Calculated properties

compound & system & theory & remark & result \\
\hline
1,2,4-triazole adsorbed on α-cristobalite SiO2(101) with 2.4 OSiMe3 and 2.4 OH per nm² & coverage 0.61 per nm², intact & ωB97M-V//r2SCAN+rVV10 & not checked against measurements; distant slab atoms move, so it may depend on the cell's size; one of several forms of this termination & binding energy to the surface (negative if bound) -0.92 eV \\
adsorbed SiH4 on Co(0001) & - & RPBE//rev-vdW-DF2 & the same calculation in rev-vdW-DF2 missed its lab check; some starts fell apart, so it may be short-lived & ΔE_ads (negative for stable adsorption) -1.03 eV \\